First-principles data

Crystal & Case & Method & Remark & Total spin magnetization in charge state +1 [Bohr magnetons] & Shortest bond distance from the In atom, to a neighbouring O, charge state +1 [Å] & net atomic charge on the In atom from IAO population analysis, charge state +1 [e] \\
\hline
substitutional In on an Hf site near the amorphous HfO$_2$/amorphous InGa$_3$Zn$_2$O$_8$ interface & distance to interface 2 = 2.2 Å, in a-HfO$_2$, O coordination number 6 & HSE06 & one site in one model & 0.00 & 2.007 & 1.22 \\